First-principles data

| Crystal | Symmetry | Method | Result |
|---|---|---|---|
| weberite-type Dy3O7Ta | C2221 | r²SCAN | ratio of bulk to shear moduli (K/G) 1.73; longitudinal wave speed cL 5.56 km s⁻¹; speed of sound (transverse waves) 3.18 km s⁻¹; Debye-averaged speed of sound 3.53 km s⁻¹; TD 444 K; κL,min 1.2 W m-1 K-1 |
| Y3Pt12Sb | P4/mmm | r²SCAN | PDOS(EF) of yttrium 4d orbitals per eV per atom of Y 0.14; PDOS(EF) of platinum 5d orbitals per eV per atom of Pt 0.58; PDOS(EF) of antimony 5s orbitals per eV per atom of Sb 0.012; PDOS(EF) of antimony 5p orbitals per eV per atom of Sb 0.15 |